Computed values

SrPbBrCl3 in Pmm2 / r2SCAN meta-GGA (remark: doubtful) / hole effective mass (harmonic mean over directions) 1.142 m₀
Ag2HfSeTe2 in Cmc21 / r2SCAN meta-GGA (remark: doubtful) / hole effective mass (harmonic mean over directions) 0.622 m₀
ordered YAl0.75Ga0.25O3 in P-1 / DFT (PBEsol) / hole effective mass (harmonic mean over directions) 1.109 m₀ / Hill shear modulus 109.0 GPa / Young's modulus E in the Hill approximation 277.1 GPa / largest normal-mode wavenumber at the simulation cell's Brillouin-zone center 701.2 1/cm / YGaO3–YAlO3 mixing energy (Pnma endmembers as reference) 4.389 meV per atom / VRH Poisson's ratio 0.271
CaInCrF6 in P312 / r2SCAN meta-GGA / hole effective mass (harmonic mean over directions) 2.037 m₀ / Hill shear modulus 9.03 GPa / Young's modulus E in the Hill approximation 24.81 GPa / elastic stiffness constant C11 65.61 GPa / elastic stiffness constant C12 48.50 GPa / elastic stiffness constant C13 22.83 GPa
ordered Mg0.25Zn0.75Se in P-43m / DFT (PBEsol) / hole effective mass (harmonic mean over directions) 0.275 m₀ / Hill shear modulus 23.64 GPa / Young's modulus E in the Hill approximation 62.74 GPa / elastic stiffness constant C11 79.98 GPa / elastic stiffness constant C12 50.63 GPa
Li2TlPO4 in I-42m / HSE06 hybrid DFT (remark: doubtful) / hole effective mass (harmonic mean over directions) 0.872 m₀
InGa5P3As3 in P3m1 / r2SCAN meta-GGA / hole effective mass (harmonic mean over directions) 0.259 m₀
RbLaO2 in P63/mmc / r2SCAN meta-GGA / hole effective mass (harmonic mean over directions) 1.627 m₀
HfSi2Ge3N8 in C2/m / DFT (PBEsol) / hole effective mass (harmonic mean over directions) 0.479 m₀ / Hill shear modulus 154.3 GPa / Young's modulus E in the Hill approximation 379.0 GPa / largest normal-mode wavenumber at the simulation cell's Brillouin-zone center 868.8 1/cm / Si3Ge3N8–Hf3Ge3N8 mixing energy (R-3m endmembers as reference) 110.4 meV per atom / VRH Poisson's ratio 0.228
Zn3SeTe2 in P63mc / SOGGA / hole effective mass (harmonic mean over directions) 0.216 m₀ / Hill shear modulus 24.04 GPa / Young's modulus E in the Hill approximation 62.92 GPa / elastic stiffness constant C11 88.57 GPa / elastic stiffness constant C12 41.38 GPa
Cs4Au2PSb in Amm2 / r2SCAN meta-GGA / hole effective mass (harmonic mean over directions) 1.034 m₀
ordered Sn0.25Ge0.75Se0.5S0.25Te0.25 in Pm / GLLB-SC / hole effective mass (harmonic mean over directions) 0.745 m₀
LuOH in R-3m / DFT (PBEsol) / hole effective mass (harmonic mean over directions) 0.741 m₀ / Hill shear modulus 63.12 GPa / Young's modulus E in the Hill approximation 162.3 GPa / elastic stiffness constant C11 228.3 GPa / elastic stiffness constant C12 103.5 GPa
Ga2Al2BP5 in R3m / r2SCAN meta-GGA / hole effective mass (harmonic mean over directions) 0.281 m₀
K2SCl4 in I4/mmm / r2SCAN meta-GGA (remark: doubtful) / hole effective mass (harmonic mean over directions) 7.258 m₀
LaInAl2N4 in I-4 / DFT (PBEsol) (remark: doubtful) / hole effective mass (harmonic mean over directions) 1.323 m₀
BeCd4S2Se3 in R3m / DFT (PBEsol) / hole effective mass (harmonic mean over directions) 0.258 m₀
Bi3SbP4S4 in P1 / LAK / hole effective mass (harmonic mean over directions) 0.408 m₀
CaZn3O4 in Pm-3m / DFT (PBEsol) / hole effective mass (harmonic mean over directions) 0.829 m₀ / Hill shear modulus 78.66 GPa / Young's modulus E in the Hill approximation 202.6 GPa / largest normal-mode wavenumber at the simulation cell's Brillouin-zone center 570.0 1/cm / VRH Poisson's ratio 0.288 / isotropic aggregate V_P 6.749 km/s
MnHgSeTe in Cm / HISS / hole effective mass (harmonic mean over directions) 0.276 m₀ / maximum spin magnetic moment on a single atom 4.644 Bohr magnetons
AlPSSe3 in P1 / DFT-LDA (remark: doubtful) / hole effective mass (harmonic mean over directions) 0.818 m₀
Mg3BeN2O in P4/mmm / r2SCAN meta-GGA (remark: doubtful) / hole effective mass (harmonic mean over directions) 1.205 m₀
PbBe7S5Se3 in P3m1 / HSE06 hybrid DFT (remark: doubtful: the gap is so narrow that the bands may be inverted) / hole effective mass (harmonic mean over directions) 0.549 m₀
Ag2ZnGeS2Se2 in Fmm2 / MVS (remark: doubtful) / hole effective mass (harmonic mean over directions) 0.830 m₀